First-principles data

Within optB88-vdW, Sn5S2SeTe2 (I4mm) is found to have a formation energy of -0.40 eV/atom. Within MS2, TaAuLiBr6 (R3, no. 146) (remark: doubtful: it includes the strain energy of another functional's geometry) is found to have a formation energy of -0.82 eV/atom.